Simulation summary

Formula; Symmetry; Functional; Result
MgCoSn2; Cmcm; PET-OMat-S (machine-learned potential); "modulus of rigidity (Hill average) 29.67 GPa; VRH-averaged elastic modulus E 78.19 GPa; Poisson's ratio from the Hill-averaged bulk and shear moduli 0.317; v_L (polycrystal) 4.037 km/s; speed of sound (shear waves, polycrystal) 2.088 km/s; Debye temperature Θ_D from the average sound velocity 258.3 K"
V5RhAl2; P-4m2; MACE-MPA-0 (machine-learned potential); "modulus of rigidity (Hill average) 61.38 GPa; VRH-averaged elastic modulus E 161.1 GPa; C11 245.7 GPa; C12 87.31 GPa; C13 87.53 GPa; C33 273.0 GPa"
MnFe6Co; Pmm2; PET-OMat-S (machine-learned potential); "modulus of rigidity (Hill average) 85.83 GPa; VRH-averaged elastic modulus E 215.1 GPa; Poisson's ratio from the Hill-averaged bulk and shear moduli 0.253; v_L (polycrystal) 5.629 km/s; speed of sound (shear waves, polycrystal) 3.238 km/s; Debye temperature Θ_D from the average sound velocity 475.9 K"
SrIn4Ge3; P4/mmm; SevenNet-0 (machine-learned potential); "modulus of rigidity (Hill average) 3.53 GPa; VRH-averaged elastic modulus E 10.29 GPa; C11 46.64 GPa; C12 31.52 GPa; C13 35.71 GPa; C33 55.17 GPa"